DFT results

(101) surface of α-cristobalite SiO2 with 4.9 Q³ silanols per nm², reaction O-BH2* + NH3 → O-BH(NH2)* + H2 (co-reactant's ligand exchange; following O-H* + BH3 → O-BH2* + H2; the grafted B is bonded to one O of the surface), 1.63 nm² cell | r²SCAN+rVV10 | imaginary wavenumber of the transition state (lower limit): 441 cm^-1